DFT results

amorphous InGaZnO4 of low density (4.75 g/cm³), O atom (bonded to 2 In and 1 Ga; 3.97 Å from the defect) at interstitial H (charge -1; as a hydroxyl; nearest metals Zn at 2.4 Å, In at 2.7 Å, Ga at 3.0 Å, Zn at 3.4 Å and Zn at 4.0 Å)
functional: HSE06 on r2SCAN geometries
remark: such values missed their lab check; a learned potential made the glass; metals trap two of the electrons, and in HSE06 such forms are almost never as stable as charge +1; includes a lasting rearrangement of the glass
quadrupole coupling C_Q of ¹⁷O: 4.05 MHz